Crystal & Case & Theory & Remark & Result \\
\hline
Ru (0001), bare & tetrakis(dimethylamido)hafnium adsorbed on a full inhibitor layer of butyltrihydroxysilane (bound by Si(nBu)(OH)3 → SiC4H11O3* + ½ H2; 5.1 per nm²), 1.57 nm² of surface per supercell & r2SCAN+rVV10 & - & shortest distance from the molecule's Hf to an inhibitor's H 3.20 Å; precursor Hf height relative to the top of the undisturbed layer (highest heavy atom) 2.8 Å; Bader charge of the adsorbate 0.02 e \\
W (110), bare & HfCl4 adsorbed on a full inhibitor layer of butanethiol (bound by BuSH → C4H9S* + ½ H2; 6.1 per nm²), 1.48 nm² of surface per supercell & r2SCAN+rVV10 & - & shortest distance from the molecule's Hf to an inhibitor's H 2.95 Å; precursor Hf height relative to the top of the undisturbed layer (highest heavy atom) 3.6 Å; Bader charge of the adsorbate -0.07 e \\
Si(100)-(2×1) surface with one OH and one H per dimer and all OH groups aligned on one side of the row & tetrakis(dimethylamido)hafnium adsorbed on a full inhibitor layer of (dimethylamino)trimethylsilane (bound by SiMe3(NMe2) + H* → SiC3H9* + C2H7N; 3.4 per nm²), 1.18 nm² of surface per supercell & r2SCAN+rVV10 & - & shortest distance from the molecule's Hf to an inhibitor's H 3.31 Å; precursor Hf height relative to the top of the undisturbed layer (highest heavy atom) 3.8 Å \\
bare Cu(111) & bis(cyclopentadienyl)dimethylhafnium adsorbed on a full inhibitor layer of pyridine (bound by pyridine → C5H4N* + ½ H2; 4.7 per nm²), less one molecule per cell,, 1.48 nm² cell & r2SCAN+rVV10 & - & shortest distance from the molecule's Hf to an inhibitor's H 3.34 Å; precursor Hf height relative to the top of the undisturbed layer (highest heavy atom) 2.6 Å; Bader charge of the adsorbate -0.02 e \\
a-HfO$_2$ with a surface OH coverage of 6.7 per nm² & tetrakis(dimethylamido)hafnium adsorbed on a full inhibitor layer of butyltrihydroxysilane (bound by Si(nBu)(OH)3 + OH* → SiC4H11O3* + H2O; 4.2 per nm²), 1.19 nm² of surface per supercell & r2SCAN+rVV10 & one patch of a glass that a learned potential made; the reference layer relaxed to a lower form & shortest distance from the molecule's Hf to an inhibitor's H 3.25 Å; precursor Hf height relative to the top of the undisturbed layer (highest heavy atom) 2.0 Å; Bader charge of the adsorbate 0.03 e \\